Computed values

CoAl (Pm-3m) (tensile axis [111], superimposed isotropic tension held at 2 GPa, remaining stresses relaxed, with the hydrostatically expanded crystal as the stress and strain reference) was studied in r²SCAN (remark: run without spin, though a magnetic state lies lower at the highest stress), where its true stress in tension at 1% strain equals 3.59 GPa, its true stress in tension at 2.5% strain equals 8.40 GPa, its true stress in tension at 5% strain equals 15.1 GPa, its true stress in tension at 7.5% strain equals 20.2 GPa, its true stress in tension at 10% strain equals 24.2 GPa and its true stress in tension at 12.5% strain equals 27.1 GPa.
An ordered substitutional alloy with Ir occupying 1/16 of the W sites in W (Im-3m) (neutral W$_{15}$Ir supercell, space group Pm-3m, uniaxial tension along [100], transverse stresses relaxed) was studied in RPBE, where its true stress in tension at 1% strain equals 3.34 GPa, its true stress in tension at 2.5% strain equals 7.84 GPa, its true stress in tension at 5% strain equals 13.9 GPa, its true stress in tension at 7.5% strain equals 18.3 GPa, its true stress in tension at 10% strain equals 20.8 GPa and its true stress in tension at 12.5% strain equals 21.3 GPa.
NbAl3 (I4/mmm) (D022 structure, under a constant hydrostatic pressure of 4 GPa, in tension along [100], other stresses relaxed, stress and strain counted from the hydrostatic state) was studied in RPBE (remark: past the first instability in r2SCAN), where its true stress in tension at 15% strain equals 22.2 GPa, its true stress in tension at 15.6% strain equals 21.8 GPa, its true stress in tension at 16.2% strain equals 20.7 GPa and its true stress in tension at 17.5% strain equals 2.44 GPa.
An ordered alloy with Re on 1 of 16 Mo sites in Mo (Im-3m) (neutral Mo15Re cell of symmetry Pm-3m, in tension along [100], other stresses relaxed) was studied in r²SCAN, where its true stress in tension at 13.8% strain equals 30.1 GPa and its true stress in tension at 15% strain equals 28.7 GPa.
Within r²SCAN, Al$_3$Sc (Pm-3m) (L12 structure, tension along [100] at a constant pressure of 8 GPa, other stresses relaxed, stress and strain taken relative to the hydrostatic state) is found to have a true stress in tension at 1% strain of 2.29 GPa, a true stress in tension at 2.5% strain of 5.57 GPa, a true stress in tension at 5% strain of 10.5 GPa, a true stress in tension at 7.5% strain of 14.7 GPa, a true stress in tension at 10% strain of 18.0 GPa and a true stress in tension at 12.5% strain of 20.1 GPa.
Within GGA-PBEsol, BeTe (F-43m) (in tension along [111], other stresses relaxed) is found to have a true stress in tension at 1% strain of 1.17 GPa, a true stress in tension at 2.5% strain of 2.84 GPa, a true stress in tension at 5% strain of 5.41 GPa, a true stress in tension at 7.5% strain of 7.64 GPa, a true stress in tension at 10% strain of 9.42 GPa and a true stress in tension at 12.5% strain of 10.6 GPa.
TaAl$_3$ (I4/mmm) (D0₂₂ structure, uniaxial strain normal to (110), lateral dimensions fixed) was studied in GGA-PBEsol, where its true stress in tension at 18% strain equals 25.7 GPa, its true stress in tension at 21% strain equals 26.0 GPa, its true stress in tension at 24% strain equals 25.8 GPa and its true stress in tension at 27% strain equals 25.2 GPa.
An ordered alloy with Nb on 1 of 16 Ru sites in Ru (P63/mmc) (neutral Ru15Nb cell of symmetry P-6m2, in tension along [0001], other stresses relaxed) was studied in GGA-PBEsol, where its true stress in tension at 1% strain equals 5.64 GPa, its true stress in tension at 2.5% strain equals 13.5 GPa, its true stress in tension at 5% strain equals 24.7 GPa, its true stress in tension at 7.5% strain equals 34.1 GPa, its true stress in tension at 10% strain equals 40.4 GPa and its true stress in tension at 11.2% strain equals 41.4 GPa.